First-principles data

## Sn_Ta substitutional defect in amorphous Ru₅₀Ta₅₀, averaged over sites
RPBE on r²SCAN geometries results
remark: not checked against measurements; a learned potential made the glass; only 2 sites gave a value
site-substitution energy against elemental bulk Sn and Ta: 0.57 eV

## P_Cu defect 1.2 Å below the Cu(110) surface, relaxed P position: off-site
RPBE on rescaled rev-vdW-DF2 geometries results
remark: the same calculation in rev-vdW-DF2 missed its lab check on pure metals
formation energy of substitutional P at the Cu site relative to PH₃(g) − 3/2 H₂(g) and Cu(s): -0.12 eV
seg. energy (ref. like site at depth 3.7 Å, negative favors this site): -0.49 eV

## Pt in place of one Si atom 4.6 Å below the Si/Ti-terminated C54-TiSi2(131) surface, axes a < b < c
BEEF-vdW on rescaled rev-vdW-DF2 geometries results
remark: the same calculation in rev-vdW-DF2 missed its lab check on pure metals
substitutional formation energy E_form (Pt supplied by solid platinum, Si removed to solid silicon): 0.88 eV

## Ta in place of one Al atom in the top plane of the Al/Ir-terminated IrAl(110) surface
RPBE on rescaled rev-vdW-DF2 geometries results
remark: the same calculation in rev-vdW-DF2 missed its lab check on pure metals
substitutional formation energy E_form (Ta supplied by solid tantalum, Al removed to solid aluminum): 0.69 eV
seg. energy (ref. like site at depth 4.4 Å, negative favors this site): -0.53 eV